First-principles data

| Crystal | System | Functional | Remark | ¹⁷O NMR quadrupolar coupling parameter C_Q [MHz] |
|---|---|---|---|---|
| InGaZnO$_4$ in the amorphous phase | O atom (bonded to 1 In, 1 Ga and 2 Zn; 3.38 Å from the defect) at an O vacancy (charge 0; the missing O was bonded to 2 Ga and 1 Zn; nearest metals In at 2.1 Å, Zn at 2.1 Å, Ga at 2.2 Å, Ga at 2.9 Å and In at 3.2 Å) | LAK on r²SCAN geometries | such values missed their lab check; a learned potential made the glass | -2.25 |